Q: What does DFT (r2SCAN) give for Ti3Ta2Ru5 (space group P2/m)?
A: The average distance d_avg from Ta to the 14 nearest atoms is 2.878 Å.